| formula | space group | case | functional | result |
|---|---|---|---|---|
| SnAl3La2 | P6/mmm | - | r2SCAN | calculated band gap 0.00 eV |
| VSBr | I-4m2 | - | r2SCAN | highest vibration at Γ, without the longitudinal shift 421 cm⁻¹; share of the strongest infrared line in the strength of all 22 %; strength of the strongest infrared line 50 km/mol per formula unit; strength per volume of all the infrared lines 3.46 km/mol per Å³ |
| Y4C2F | Imma | - | HSE06 | net magnetic moment 0.00 μB per atom |
| BeZn3Te4 | P-43m | temperature: 300 | HSE06 | lattice thermal conductivity in its best direction at 300 K by the Boltzmann equation in HSE06 15.05 W/(m K); mean lattice thermal conductivity with one isotope of each element at 300 K by the Boltzmann equation in HSE06 15.84 W/(m K); share of the heat-carrying phonons' scattering that is by four-phonon collisions at 300 K by the Boltzmann equation in HSE06 13.9 %; free path beyond which half of the heat is carried at 300 K by the Boltzmann equation in HSE06 202.1 nm; lattice thermal conductivity along a at 300 K by the Boltzmann equation in HSE06 15.05 W/(m K); lattice thermal conductivity along b at 300 K by the Boltzmann equation in HSE06 15.05 W/(m K) |